DFT results

Crystal	Symmetry	Case	Theory	Work function [eV]
HfTiNbSi<sub>6</sub>	Imm2	(110) surface, d<sub>slab</sub> = 4.6 Å	hybrid DFT (HSE06)	3.97
Zr<sub>2</sub>Co<sub>3</sub>Si<sub>4</sub>	Cmce	(110) surface, d<sub>slab</sub> = 9.6 Å	HSE12	4.35
Cu<sub>2</sub>Al<sub>3</sub>	P-3m1	(11-20) surface, d<sub>slab</sub> = 8.2 Å	MS-B86bl	4.38
PtCoGe	P3m1	(11-20) surface, d<sub>slab</sub> = 8.1 Å	BEEF-vdW	5.04
Sr3BiS4	I4/mmm	(100) surface, 12.0 Å film	DFT-PBEsol	3.18
NiAgCu<sub>4</sub>	P-3m1	(11-20) surface, d<sub>slab</sub> = 7.8 Å	vdW-DF-C09	4.34
La<sub>5</sub>YIn<sub>6</sub>	Immm	(001) surface, d<sub>slab</sub> = 8.2 Å	DFT-PBEsol	3.18
Mg<sub>4</sub>NiAu<sub>2</sub>	R-3m	(10-10) surface, d<sub>slab</sub> = 3.9 Å	DFT (LDA)	3.76
ZrTi2In5	I4/mmm	(100) surface, 6.4 Å film	HSEsol	4.25
ZrNiCuSi<sub>2</sub>	I-4m2	(100) surface, d<sub>slab</sub> = 7.4 Å	r²SCAN+rVV10	4.53
TaGe	P2<sub>1</sub>3	(001) surface, d<sub>slab</sub> = 10.2 Å	DFT-PBEsol	4.22
ScMnGe	P4/nmm	(100) surface, 9.5 Å film	DFT-PBEsol	3.98
Nb<sub>2</sub>WMo<sub>2</sub>S<sub>10</sub>	-	substitutional vanadium on the Mo site (site 2 of 2) in a sheet, 1 of 4 replaced	DFT-PBEsol	5.96
PdAuAgIn	I-4m2	(100) surface, d<sub>slab</sub> = 6.2 Å	hybrid DFT (HSE06)	4.32
NbWMo<sub>4</sub>	Cmm2	(010) surface, d<sub>slab</sub> = 8.9 Å	HSE12s+SOC	4.66
CaMgIn	P-62m	(10-10) surface, 6.9 Å film	DFT (r2SCAN)	2.98
TaNi<sub>2</sub>Te<sub>2</sub>	Pnma	2D sheet, N = 2 layers	rVV10	4.46
InNiSb	F-43m	(110) surface, d<sub>slab</sub> = 10.9 Å	DFT-PBEsol	4.49
Ti<sub>4</sub>CoAg	P4/mmm	(110) surface, d<sub>slab</sub> = 8.3 Å	DFT (r2SCAN)	3.85
Ag	-	(311) film, about 10 Å thick, with Pt for the outermost Ag	hybrid DFT (HSE06)	5.33
LiNi2Si	Fm-3m	(110) surface, 7.7 Å film	r²SCAN+rVV10	4.07
YHfPt4Ga2	P-6m2	(11-20) surface, 8.6 Å film	DFT-PBEsol	4.35
ScPdSi	-	film, in (11-20) orientation,, thickness t ≈ 11 Å (ordered-cell indices), Au substitution at the outermost Pd sites	vdW-DF3-opt1	4.61
RhAg8	I4/mmm	(001) surface, 8.1 Å film	DFT-PBEsol	4.57